compound; space group; system; theory; remark; result
Na₂AlGaSi₄O₁₂; C2, no. 5; -; MACE-MPA-0 (machine-learned potential); -; ΔEf -2.75 eV atom⁻¹
YTh3; Pm-3m; La substituting for Th, 1 in 24; r2SCAN; -; "unit-cell parameter a 5.068 Å; average bond length at the dopant site (12 nearest neighbors) 3.618 Å; relative change in mean atomic volume 0.393 %"
Mg₂Zn₅O₇; R3m, no. 160; neutral O vacancy defect (site 3 of 7), 42-atom cell, from the pure elements; MACE-MPA-0 (machine-learned potential); -; formation energy 4.27 eV
Au₂In₃Sn; R-3m, no. 166; -; PBE; -; electronic density of states near the Fermi level (within about 0.4 eV) 0.337 states/eV per atom
ZnSc2N2F2; F-43m; -; PBE; -; "ν (Hill average) 0.331; isotropic aggregate VP 6.130 km s⁻¹; isotropic aggregate VS 3.080 km s⁻¹; Debye temperature from elastic constants 433.0 K"
MoPt₂; -; slab model of the (001) surface, about 12 Å thick, with Pd for the outermost Pt; PBEsol; -; "average nearest-neighbor distance 2.695 Å; thickness t measured between outermost atomic centres 10.90 Å; distance from a substituted site to the nearest host atom in the film 2.667 Å"
Li₂TaNbO₆; R3, no. 146; -; HSE06@PBE; -; "computed widest band gap in the vicinity of the Fermi level 5.468 eV; computed electronic gap between occupied and empty levels 5.468 eV"
Ru₃Ir; Pm-3m, no. 221; -; PBE; -; bulk modulus 323 GPa
Pb2ZrTiO6; P4mm; -; revPBE; -; "computed widest band gap in the vicinity of the Fermi level 2.525 eV; computed electronic gap between occupied and empty levels 2.525 eV"
NiCo₂S₄; I4₁/amd, no. 141; Si-for-Co substitution, 1 in 8; LDA; -; electronic density of states near the Fermi level (within about 0.4 eV) 0.579 states/eV per atom
ZrSiO₄; -; slab model of the (001) surface, about 8 Å thick, with S for the outermost O; HSE06@PBE; -; electron affinity 4.06 eV
WMoSe₂Te₂; Cm, no. 8; ultrathin sheet, 2 layers; HSE06@PBE; -; electron affinity 3.46 eV
Sc₃In₂N₅(010) surface; Immm, no. 71; 4.5 Å film; PET-MAD-S 1.6 (machine-learned potential); -; surface energy γ 1.13 J m⁻²
Si₃Ge₂Sn(11-20) surface; P3m1, no. 156; 8.1 Å film, hydrogen-capped; PBE; -; surface formation energy with respect to the bulk and H₂ molecules 0.139 J m⁻²
LaPd2Ge2; I4/mmm; (100) surface, 8.7 Å film; PBE; doubtful: it includes the strain energy of another functional's geometry; surface energy γ 1.14 J m⁻²
Al₅P₄As; R3m, no. 160; -; LDA; -; "unit-cell parameter a 3.878 Å; unit-cell edge length c 47.46 Å"